Task: estimate the r2SCAN meta-GGA result for Zr substituting for Ca (16-fold site) in Ca2Pt5P2 (P4/mmm) (1 in 8).
Answer: mean density of states in a window of roughly ±0.4 eV centred on EF 0.280 states/eV per atom

Task: estimate the HSE06 hybrid DFT result for a neutral scandium monovacancy (site 1 of 2) in Sc3FeC3 (Cmcm) (28-atom cell).
Answer: mean density of states in a window of roughly ±0.4 eV centred on EF 0.238 states/eV per atom, spin polarization ratio near the Fermi energy 45.27 %, total magnetization of the cell 8.938 μ_B and maximum spin magnetic moment on a single atom 1.820 μ_B